A15 PtNb<sub>3</sub>, substitutional Ni on the Pt site, dopant: Ni, 25% | AM05 (remark: doubtful: the average over energy may be far from the value at the Fermi level itself, and can even change the other way) | electronic DOS in a window of about ±0.4 eV centered on the Fermi energy 1.085 states/eV per atom
Sc<sub>4</sub>As<sub>3</sub>Te (Cmmm, no. 65), substitutional P on the Te site, substitution level 1/4 | PBEsol | electronic DOS in a window of about ±0.4 eV centered on the Fermi energy 0.248 states/eV per atom
Sr<sub>3</sub>BaN<sub>2</sub>FBr (P2/m, no. 10) | HSE06 | volume 23 Å^3/atom
FeCoNi8 (P4/m) | PBEsol+DMFT | max. long-lived d moment (PM state) 2.505 μ_B | instantaneous d-shell moment (maximum over sites) 2.741 μ_B